Computed values

Ge3C (space group P3m1) by PBE+D3(BJ) (remark: doubtful: it includes the strain energy of another functional's geometry) -> energy of formation 0.56 eV/atom
hafnium germanide (Hf3Ge2) (space group P4/mbm), (100) slab, 3.5 Å film by PET-OMAD-S (machine-learned potential) -> surface energy 2.29 J/m2
pyrolusite (MnO2), (100) slab, 11.1 Å film by PW91 (remark: not the ground state) -> surface energy 1.03 J/m2
ZnSiO3 (space group Imm2), neutral zinc vacancy (V_Zn), 30-atom cell, from the pure elements by SevenNet-0+D3(BJ) (machine-learned potential) -> defect formation energy 5.00 eV
HgMg3S3Se(11-20) slab (space group P3m1), 8.3 Å film by PBE -> surface energy 0.39 J/m2
In2SeS (space group R3m), sheet, 1 layer by rVV10 (remark: doubtful) -> electron affinity 5.00 eV
copper mercury bromide (Cu2HgBr4) (space group I-42m), silver incorporated on the mercury sublattice (Ag_Hg), 1 in 5 by LDA -> substitution energy 0.12 eV
β-MoB (space group Cmcm), (001) surface, 4.6 Å film by r2SCAN -> work function 4.21 eV
magnesium copper tin selenide (MgCu2SnSe4) (space group C2/m) by PET-OMAD-S (machine-learned potential) (remark: doubtful: it relaxed to a cell whose proportions differ from the given one's by over 8%) -> volume 19.1 Å³/atom
manganese selenide (MnSe) (space group P-3m1), neutral manganese vacancy (V_Mn), 36-atom cell by PBEsol -> mean outward shift of the defect site's first shell of neighbours 0.018 Å, largest shift of a host atom 0.091 Å
melonite (NiTe2), (11-20) slab, 9.7 Å film by PBE -> density of states within about 0.2 eV of the Fermi level 0.572 states/eV per atom
V2CN (space group P4/mmm) by MACE-MPA-0 (machine-learned potential) -> energy of formation -0.74 eV/atom
FeAsS(001) slab (space group P21/c), 8.0 Å film by LAK (remark: doubtful: it includes the strain energy of another functional's geometry) -> surface energy 1.00 J/m2
scandium aluminum nitride (Sc3AlN4) (space group R-3m), (11-20) slab, 6.3 Å film by PW91 -> electron affinity 2.40 eV
indium gallium aluminum antimonide (In2GaAl3Sb6) (space group Cm) by PBEsol -> volume 30.9 Å³/atom
SiGe5C6 (space group P31m), (10-10) surface, 9.5 Å film by PBEsol -> electron affinity 4.23 eV
yttrium scandium indium nitride (YSc2InN4) (space group I-4m2), (100) slab, 6.9 Å film by r2SCAN -> surface energy 1.11 J/m2
MgHg2 (space group I4/mmm), (110) surface, 11.1 Å film by PBE -> calculated band gap 0.00 eV; vs expt.: bulk MgHg2 (tI6 (MoSi2), I4/mmm): band gap = 0 eV (a metal, no gap)
Si6C3Sn2Ge (space group Cm) by MACE-MPA-0 (machine-learned potential) -> shear modulus (Hill average) 36.46 GPa, Young's modulus (Hill average) 96.50 GPa, highest zone-centre vibration of the computed cell 614.6 cm⁻¹, energy of mixing from Si2CSn and Si2CGe in the R3m structure 0.881 meV/atom, Poisson's ratio (Hill average) 0.323, Vickers hardness (empirical estimate) 5.506 GPa
4H-SiC (space group P63mc), B substituting for Si (site 2 of 2), 1 in 16 by r2SCAN -> calculated widest gap near the Fermi level 2.349 eV, calculated gap between filled and empty levels 0.000 eV; vs expt.: undoped SiC (4H, P63mc): band gap = 3.3 eV
MgZn4SeTe4 (space group Imm2), (100) surface, 6.5 Å film by PET-OMat-S (machine-learned potential) -> surface energy 0.27 J/m2
Al4SiO8 (space group C2/m), (001) surface, 22.3 Å film by SevenNet-0 (machine-learned potential) -> surface energy 1.57 J/m2
Al2CO (space group R3m), (11-20) surface, 4.8 Å film by PBEsol -> work function 4.60 eV
hexagonal WSi2(0001) slab, 6.6 Å film by PBEsol -> work function 4.39 eV; vs expt.: WSi2 (I4/mmm): work function = 4.7 eV (300 K)